First-principles data

tetragonal Mg-Ru-Au compound Mg$_4$RuAu$_3$ (space group P4/mmm, no. 123) | PET-OMat-S (machine-learned potential) | min. optical phonon freq. at Γ (imag. as negative) 49.11 cm-1
monoclinic hafnium sulfide (HfS$_3$) (space group P2$_1$/m, no. 11) | r2SCAN+D3(BJ) | atomic volume 20.2 Å^3/atom
monoclinic CaO$_6$I$_2$ (space group C2/c, no. 15) | DFT (r2SCAN) | average distance from the I site to its 3 nearest neighbors 1.826 Å
triclinic CuInSnTeSe$_3$ (space group P1, no. 1), uniaxial strain ε = -2.4% along [010] | hybrid DFT (HSE06) | calculated E$_g$ (direct) 1.212 eV | strain energy 1.514 meV/atom | uniaxial tensile stress (negative in compression) -0.720 GPa
rhombohedral lead mercury zinc telluride (Pb$_2$HgZn$_2$Te$_5$) (space group R3m, no. 160) | AK13 (remark: doubtful) | conduction-band effective mass 0.29 m₀
tetragonal Mg-Sc-Hf-Zr compound Mg$_4$Sc$_6$HfZr (space group I4/mmm, no. 139) | hybrid DFT (HSE06) | atomic volume 23.7 Å^3/atom
tetragonal Pd-Ag compound Pd$_8$Ag (space group I4/mmm, no. 139) | DFT (r2SCAN) | atomic volume 15.2 Å^3/atom
tetragonal Rb-Mg-Bi compound RbMg$_4$Bi$_3$ (space group P4/mmm, no. 123) | HSE03 | calculated E$_g$ (direct) 0.956 eV
Sr2Ca2Ga3GeN4 (space group Pm), on the lattice of Sr2Ca2Si3GeN4 | HISS | DOS within ~0.4 eV of E$_F$ 0.136 states/eV per atom
rhombohedral Si$_7$Ge$_2$Sn$_5$ (space group R3m, no. 160), under 3 GPa | evGW0@r2SCAN | calculated E$_g$ 0.59 eV
Pb4CdSe5 (space group I4/mmm) | revTPSS | calculated E$_g$ (direct) 0.608 eV
SnH3BrClF (space group Pnma) | r2SCAN+D3(BJ) | ρ 2.867 g/cm3 | avg. NN distance r$_{NN}$ 1.893 Å | unit cell dimension a 10.65 Å | lattice parameter b 7.041 Å | lattice constant c 7.913 Å | average distance from the Sn site to its 3 nearest neighbors 1.694 Å
trigonal Co-Ag-Cu-In compound Co$_2$AgCu$_2$In (space group P3m1, no. 156) | DFT (PBEsol) | ΔE$_f$ 0.26 eV/atom
orthorhombic vanadium tin oxide (VSnO$_4$) (space group Pmc2$_1$, no. 26) | hybrid DFT (HSE06) (remark: doubtful) | orientationally averaged effective hole mass (harmonic average) 5.265 m₀
tetragonal Ti-Ru-Zn compound Ti$_3$RuZn$_2$ (space group P4/mmm, no. 123) | hybrid DFT (HSE06) (remark: doubtful: it includes the strain energy of another functional's geometry) | ΔE$_f$ -0.43 eV/atom
PbSnMgTe3 (space group C2) | AK13 | strong-absorption onset (α = 10 μm⁻¹) 1.466 eV | reflectivity R(λ = 589 nm) 48.81 % | 589 nm refractive index 4.978 | imaginary part of the refractive index at 589 nm 1.779 | 193 nm refractive index 1.576 | imaginary part of the refractive index at 193 nm 1.432